DFT results

Compound  Symmetry  Theory  DOS at the Fermi level (SOC included) [per eV per atom]  Binding energy per atom relative to free atoms (SOC included) [eV/atom]
Nb$_5$Pt$_4$Zn  P4/mmm, No. 123  r2SCAN  0.53  5.96